{"compound": "gaseous methanol (MeOH)", "system": "C atom (bonded to 3 H and O), in the isolated-molecule limit", "method": "PBEsol ΔSCF on r2SCAN+rVV10 geometries", "core-level C 1s binding energy (from the vacuum level, calibrated to one measured line) [eV]": 292.48, "core-level C 1s binding-energy shift (relative to C bonded to 4 H in gaseous CH4) [eV]": 1.64}
{"compound": "(2×1)-reconstructed Si0.5Ge0.5(100) surface with each dimer atom terminated by one hydrogen atom", "system": "etch step (*GeH)(*Si)2SiF + HF(g) → (*GeH)(*Si)SiF2 + *SiH (HF breaking the Si-Si back bond), central Si, starting bonds to F/Si/Si/Ge = 1.62/2.35/2.36/2.46 Å, dissociation of the 2.36 Å bond, 1.22 nm² per cell", "method": "HSE06-D3(BJ)//r2SCAN+rVV10 with a ωB97M-V cluster correction", "remark": "r2SCAN+rVV10 missed its lab check on barriers; one random arrangement of the alloy", "activation barrier (from the adsorbed state) [eV]": 1.77, "transition-state energy (relative to the separated reactants) [eV]": 1.41, "reverse barrier [eV]": 2.39}
{"compound": "dissociative electron attachment to gas-phase Ti(NH2)2 forming NH2⁻ and Ti(NH2)", "method": "B2GP-PLYP-D3(BJ)//ωB97X-D3(BJ)", "remark": "not checked against measurements", "thermochemical threshold energy at 0 K [eV]": 3.42}
{"compound": "CH4/Co(0001) adsorption system", "method": "optB88-vdW//rev-vdW-DF2", "remark": "the same calculation in rev-vdW-DF2 missed its lab check on binding energies", "harmonic free energy of adsorption at 10 Pa (200 °C) [eV]": 0.63, "harmonic free energy of adsorption at 10 Pa (300 °C) [eV]": 0.78, "harmonic free energy of adsorption at 10 Pa (400 °C) [eV]": 0.93}
{"compound": "beta-Si3N4", "space_group": "P63/m", "system": "interstitial Br, in the lowest form on its migration path", "method": "DFT-PBEsol", "remark": "not checked against measurements", "relaxation volume (charge +1, Fermi level at the valence band top) [Å³]": 6.6, "relaxation volume (charge +1, Fermi level at the conduction band bottom) [Å³]": 8.7}
{"compound": "cyclo[CH(SiCl2)CHCHCHCH](ads) on CoSi(100), Co/Si-terminated", "method": "rev-vdW-DF2", "net Bader charge on the adsorbate [e]": -0.63, "work function change on adsorption (one adsorbate per 1.17 nm²) [eV]": 0.12, "highest harmonic wavenumber of the adsorbate [cm-1]": 3107}
{"compound": "isolated neutral Tl–Tl diatomic system", "system": "lowest-energy state found, zero impact parameter, as a function of c.m. collision energy", "method": "scalar-relativistic LDA", "remark": "not checked against measurements; lacks spin-orbit coupling, which matters here", "distance of closest approach (at 1 eV) [Å]": 2.157, "distance of closest approach (at 3 eV) [Å]": 2.040, "distance of closest approach (at 10 eV) [Å]": 1.836, "distance of closest approach (at 30 eV) [Å]": 1.604, "distance of closest approach (at 100 eV) [Å]": 1.329}
{"compound": "Ir(111), with a quarter layer of O in fcc hollows (2×2)", "system": "O atom (bonded to H and C, and to Ir of the surface; donating an H bond to O) of intact adsorbed MeOH, coverage 0.98 per nm²", "method": "r2SCAN+rVV10", "bond length O-H [Å]": 0.97, "bond length O-C [Å]": 1.45, "bond length O-Ir (to the surface) [Å]": 2.20, "hydrogen-bond length from H to its acceptor (donated to O) [Å]": 2.15, "height above the adsorbate-free surface's top heavy atom [Å]": 1.0}
{"compound": "Ru(0001) (clean surface)", "system": "Cl atom (bonded to 3 Ru of the surface) of the adsorbed product of the step MoOCl4 → MoOCl3* + Cl*, surface coverage 0.99 nm⁻²", "method": "r2SCAN on r2SCAN+rVV10 geometries", "remark": "the product may have lower forms", "Bader charge of Cl (ground state) [e]": -0.45, "Bader charge of Cl (with the core hole, counting its charge) [e]": -0.01, "adsorbate's gain of Bader electrons with the core hole (which overstates the charge transfer)": 0.65}
{"compound": "surface reaction CH2C(CH2)NC(CH3)NC(CH2)CH2* → CH2C(CH)NC(CH3)NC(CH2)CH2* + H* on the Ni-terminated δ-Ni2Si(100) surface (axes b < a < c)", "method": "RPBE//rev-vdW-DF2", "remark": "not checked against measurements", "reaction energy (each species adsorbed separately) [eV]": 0.64}
{"compound": "Si–Sn oxidation by HO2⁻(aq) in SiGeSn modeled as the SiH2(OH)-SnH3 cluster", "system": "explicit solvation by 3 extra waters, 1 molar etchant, oxidation in more than one elementary step", "method": "DLPNO-CCSD(T)/CBS//B3LYP-D4 plus ωB97M-V/SMD solvation", "remark": "this method missed its lab check; the change with temperature is unreliable", "log10 of the Eyring rate per bond in s⁻¹ (80 °C, 1 mol/L of etchant)": 7.3}
{"compound": "Si(100)-(2×1):Cl with one Cl on each dimer atom", "system": "etch step H(g) → H (on its neighbour Si), with the surface's Si-Si parted (the first reaction of H• near the Si-Si back bond of (*Si)2(*SiCl)SiCl), surface area of 1.18 nm² per cell", "method": "HSE06-D3(BJ)//r2SCAN+rVV10 with a CCSD(T) cluster correction", "remark": "not checked against measurements", "adsorption energy before reaction (negative if bound) [eV]": -0.02, "reaction energy (from the separated reactants to the product) [eV]": -0.85}
{"compound": "Ta adatom on free-standing 1L 1H-MoS2 with a V_Mo + 3V_S defect complex of adjacent sites, cut from the upper face", "system": "adsorption geometry, approach from the underside", "method": "r2SCAN+rVV10", "remark": "this method missed its lab check", "height above the sheet's mid-plane [Å]": -0.17}
{"compound": "amorphous In-Ga-Zn oxide (In:Ga:Zn = 5:1:6)", "system": "Zn atom (bonded to 4 O; 3.29 Å from the defect) at an O vacancy holding two H (charge 0; as two H on metals; the missing O was bonded to 1 In and 3 Zn; nearest metals Zn at 1.9 Å, Zn at 1.9 Å, In at 2.1 Å, Zn at 2.2 Å and In at 3.6 Å)", "method": "DFT-r2SCAN", "remark": "such values missed their lab check; a learned potential made the glass; the sign means little, as η is near 1", "quadrupole coupling C_Q of ⁶⁷Zn [MHz]": 12.3, "field-gradient asymmetry η": 0.95}
{"compound": "NbF4(NCO) → NbF4 + NCO (gas phase)", "method": "PBE0-D3(BJ)//ωB97X-D3(BJ)", "remark": "not checked against measurements", "bond dissociation energy at 0 K [eV]": 3.83}
{"compound": "CHOH(ads) on Cl-precovered Mo(110) with an Cl areal density of 5.3 × 10^14 cm⁻²", "system": "in-plane cell area 1.12 nm²", "method": "optB88-vdW//rev-vdW-DF2", "remark": "the same calculation in rev-vdW-DF2 missed its lab check on clean surfaces", "formation energy (against CH4(g), H2O(g) and H2(g)) [eV]": 1.42}
{"compound": "the gas-phase dissociative electron attachment e⁻ + TaO(OH) → TaO + OH⁻", "method": "PBE0-D3(BJ)//ωB97X-D3(BJ)", "remark": "not checked against measurements", "thermochemical threshold energy at 0 K [eV]": 3.47}
{"compound": "I-substituted ZnO (P63mc, O-site dopant fraction 6.25%, dopant concentration 2.6×10²¹ cm⁻³)", "system": "neutral dopants in a periodic supercell, undoped r2SCAN lattice parameters, without SOC", "method": "DFT-r2SCAN", "remark": "the same calculation in HSE06 missed its lab check", "computed change in the band gap (undoped host with as many electrons in jellium) [eV]": -0.057, "rise of the absorption edge (undoped host with as many electrons in jellium) [eV]": 1.958, "optical effective mass (undoped host with as many electrons in jellium) [m_e]": 0.583, "unscreened plasma energy (undoped host with as many electrons in jellium) [eV]": 2.50}
{"compound": "gas-phase dissociative ionization e⁻ + Co(CO)(NO)(SMe2) → Co(CO)(NO)⁺ + Me2S + 2 e⁻", "method": "PBE0-D3(BJ)//ωB97X-D3(BJ)", "remark": "not checked against measurements", "thermochemical threshold energy at 0 K [eV]": 8.71}
{"compound": "H transfer from adsorbed Cp to the Al/Ni-terminated NiAl(110) surface to form cyclo[CCHCHCHCH]* and H*", "method": "harmonic transition-state theory on rev-vdW-DF2", "remark": "this method missed its lab check on barriers; the barrier may be too low, as DFT didn't follow the whole path", "log10 of the forward rate constant in s⁻¹ (200 °C)": 4.3, "log10 of the forward rate constant in s⁻¹ (300 °C)": 6.1, "log10 of the forward rate constant in s⁻¹ (400 °C)": 7.4, "log10 of the backward rate constant in s⁻¹ (300 °C, per site at unit coverages)": 7.6}
{"compound": "gas-phase reaction Al(C2H5)2Br → Al(C2H5)(CH2)Br + CH3", "method": "a collision-limit estimate on ωB97M(2)//PBE0-D3(BJ) with Lindemann falloff", "remark": "not checked against measurements", "log10 of an upper bound on the rate constant in s⁻¹ (300 °C, in 100 Pa of N2)": -12.7}
{"compound": "bare amorphous HfO2", "system": "reaction Hf(NEtMe)4 → Hf(NEtMe)3* + NEtMe* (Hf(NEtMe)4 = tetrakis(ethylmethylamido)hafnium), 1.19 nm² cell, gas at 10 Pa", "method": "transition-state theory on rev-vdW-DF2//r2SCAN+rVV10", "remark": "this method missed its lab check on sticking probabilities; crowded by its periodic images; one patch of a glass that a learned potential made", "log10 of the reverse rate constant in s⁻¹ (250 °C)": 1.5, "log10 of the reaction probability per collision (250 °C)": 0.0}
{"compound": "ionization of [TiO(C2H5NO2)(H2O)4]²⁺ in water to H⁺ and the conjugate base [Ti(C2H5NO2)(OH)3(H2O)2]⁺", "system": "ligand, in any protonation state: glycinate", "method": "ωB97M-V/SMD//B3LYP-D4 with no outer waters and a literature proton hydration energy", "remark": "this method missed its lab check; the method's mean absolute error on like measurements is 4.1 log units", "pKa at 25 °C": -4.2, "standard Gibbs energy of reaction at 25 °C [kJ/mol]": -24.2}
{"compound": "an isolated pair of neutral Al and Zn atoms", "system": "lowest electronic state found, positive if the Zn end is positive", "method": "scalar-relativistic r2SCAN", "dipole moment (0.2 Å apart) [D]": 0.08, "dipole moment (0.25 Å apart) [D]": -4.85, "dipole moment (0.3 Å apart) [D]": -4.24, "dipole moment (0.35 Å apart) [D]": -1.75, "dipole moment (0.4 Å apart) [D]": 0.54, "dipole moment (0.45 Å apart) [D]": 1.43}